Calculated properties

Al2InGaO6 (R3, rhombohedral)
functional: SevenNet-l3i5 (machine-learned potential)
formation energy per atom: -2.31 eV atom⁻¹

HfSnS3O (Cm)
functional: r²SCAN
average electron effective mass: 0.43 m_e

Zr2TiC3(001) surface (Immm, orthorhombic), slab thickness = 19.5 Å
functional: PBE
calculated E_g: 0.00 eV

MgCd2HgSe4(010) surface (Cm, monoclinic), slab thickness = 8.6 Å
functional: AM05
E_vac − E_VBM: 5.85 eV

dicalcium nitride (Ca2N) (R-3m, rhombohedral), (11-20) face, slab thickness = 8.9 Å
functional: WC
average DOS within approximately ±0.2 eV of the Fermi level: 0.349 states/eV per atom

RhNiAs (P4/nmm, tetragonal), neutral rhodium vacancy (VRh), 24-atom cell, μ_i = μ_i(pure element)
functional: BLYP
remark: doubtful: it includes the strain energy of another functional's geometry
ΔE_f: -0.30 eV

CdZnS2(11-20) surface (R3m, rhombohedral), slab thickness = 5.9 Å
functional: PBEsol
E_vac − E_CBM: 3.90 eV

AgCuIn4 (Cmme, orthorhombic)
functional: PBEsol
average volume per atom: 20.4 A^3/atom

tungsten disilicide (WSi2), (001)-oriented film, film thickness ~12 Å
functional: PBE
average DOS within approximately ±0.2 eV of the Fermi level: 0.511 states/eV per atom

Al4AsP3 (P-43m, cubic)
functional: revPBE+D3(BJ)
optical birefringence (extraordinary minus ordinary): 0.000

CdZnTe2(11-20) surface (R3m, rhombohedral), slab thickness = 4.4 Å
functional: PET-MAD-S 1.6 (machine-learned potential)
surface energy per unit area: 0.25 J m-2

Bi2Sb2Se3Te3 (C2/m, monoclinic), 2D form, 1-layer slab
functional: r²SCAN+D4
remark: doubtful: it includes the strain energy of another functional's geometry
formation energy per atom: -0.22 eV atom⁻¹

Fe5Co2Ni3 (P2/m, monoclinic), substitutional platinum impurity at the iron site (PtFe) (site 2 of 3), with 10% platinum
functional: RPBE
average DOS within approximately ±0.4 eV of the Fermi level: 0.910 states/eV per atom
spin polarization near the Fermi level: -40.46 %
total spin magnetic moment of the cell: 33.23 Bohr magnetons
maximum site-projected spin moment: 2.660 Bohr magnetons

AlGa3P4 (P-43m), neutral P-on-Ga antisite, 32-atom cell, from the pure elements
functional: PBEsol
ΔE_f: 2.67 eV

GaAlN2 (P3m1), Si substituting for Al (site 3 of 3), 11.1% Si
functional: r²SCAN
a: 3.146 Å
c-axis length: 15.38 Å
mean distance between the dopant and its 4 nearest neighbours: 1.786 Å
change in average atomic volume: 0.664 %

Y2TaNbO8 (P2, monoclinic), neutral yttrium vacancy (VY) (site 1 of 2), 24-atom cell, μ_i = μ_i(pure element)
functional: PBEsol
ΔE_f: 14.90 eV